## ZrHfPb2O6 (Fm-3m, no. 225)
PBEsol results
computed smallest direct gap: 2.358 eV

## InScYN3 (I4mm, no. 107), biaxially strained by -1% in the (100) plane
PET-OMAD-S (machine-learned potential) results
remark: without LO-TO splitting
highest zone-center phonon frequency: 601 cm⁻¹

## MoTeBr (F-43m, no. 216)
GLLB-SC results
mean electron effective mass: 0.87 electron masses

## Mg4S2SeTe (P3m1, no. 156)
PBE results
lattice constant a: 4.215 Å
lattice constant c: 13.82 Å
density: 2.873 g/cm³
mean distance to the nearest neighbour: 2.529 Å
shortest distance from Te to its first shell of neighbours: 2.717 Å
longest distance from Te to its first shell of neighbours: 2.807 Å

## VCl2 (C2/m, no. 12), biaxially strained by -2% in the (001) plane
LDA results
remark: doubtful
mean electron effective mass: 1.57 electron masses

## AlCoFe2 (P4/mmm, no. 123)
MACE-MPA-0 (machine-learned potential) results
remark: doubtful: it relaxed to a cell whose proportions differ from the given one's by over 8%
lowest optical phonon at the zone centre (negative if imaginary): 182.6 cm⁻¹

## Pt3S2Se4 (C2/m, no. 12), -1.6% [010] uniaxial strain
LDA results
density of states within about 0.2 eV of the Fermi level: 0.157 states/eV per atom

## In3P2As (Cc, no. 9), +1% axial strain along [001] at fixed cross-section
PBE0@PBE results
computed smallest direct gap: 1.516 eV

## Ge3Si (P3m1, no. 156)
GFN1-xTB (tight binding) results
remark: without LO-TO splitting
highest zone-center phonon frequency: 324 cm⁻¹

## MnAlO3 (P-1)
PBE results
lattice constant a: 4.813 Å
lattice constant b: 4.947 Å
lattice constant c: 5.191 Å
density: 4.471 g/cm³
mean distance to the nearest neighbour: 1.874 Å
shortest distance from Mn to its first shell of neighbours: 1.871 Å

## MnS (I-4m2, no. 119), +2% equibiaxial strain in (001), other strain components zero
HSE06 results
largest spin moment on one atom: 4.408 μB
experiment: unstrained MnS (α, Fm-3m): ordered moment 5 μB (for Mn, 4.2 K)

## Al3Ga2P3As2 (Cm, no. 8), biaxially strained by -4.5% in the (100) plane
SevenNet-0 (machine-learned potential) results
volume: 20.7 Å³ per atom